Simulation summary

| crystal | symmetry | case | method | remark | defect formation enthalpy ΔHf [eV] |
|---|---|---|---|---|---|
| La₂Rh₃Co₂B₄ | Fmmm, #69 | neutral rhodium-on-lanthanum antisite, 33-atom supercell, referenced to the pure elements | vdW-DF-cx | doubtful: it includes the strain energy of another functional's geometry | 2.23 |